Calculated properties

RPBE predicts that an O vacancy close to the o-Hf0.5Zr0.5O2(100)/a-SiO2 heterointerface (5.0 Å into the amorphous SiO2 from interface 1, total charge 0, reaction: Si-Si + HF → Si-F + H-Si) (remark: one path at one site in one model; may include a change elsewhere in the stack; not checked against measurements) has an energy of the initial state with respect to the neutral site plus free HF of -0.14 eV, a ΔE_TS vs. neutral site + HF(g) of 1.37 eV and a final-state energy on the reaction path, measured from the unreacted neutral site and isolated HF of -1.51 eV.
DFT (r2SCAN) gives a non-defective Al-O bond near the Al2O3-on-GaN(0001) interface (1.1 Å into the amorphous Al2O3 from interface 2, the N face, (000-1), of GaN against Al2O3, total charge 0, reaction: among the atoms of Al-O + HF, a step that breaks Al-O and O-H and forms Al-O and O-H) (remark: one path at one site in one model; not checked against measurements) an energy of the initial state with respect to the neutral site plus free HF of -0.14 eV and a final-state energy on the reaction path, measured from the unreacted neutral site and isolated HF of 0.25 eV.
HISS gives a regular Si-O bond near the interface of nitrided SiO2 on Si(001) (0.9 Å into the amorphous SiO2 from interface 1, total charge 0, reaction: among the atoms of Si-O + HF, a step that breaks F-H and forms Si-F and O-H) (remark: one path at one site in one model; not checked against measurements) an energy of the initial state with respect to the neutral site plus free HF of -0.17 eV and a final-state energy on the reaction path, measured from the unreacted neutral site and isolated HF of 0.95 eV.
RPBE gives a regular Si-Ge bond near the interface of SiO2 on Ge(001) (0.2 Å into the amorphous SiO2 from interface 2, total charge 0, reaction: Si-Ge + HF → Si-F + H-Ge) (remark: one path at one site in one model; an end point may not be fully relaxed; the path dips below its start; not checked against measurements) an energy of the initial state with respect to the neutral site plus free HF of 0.24 eV.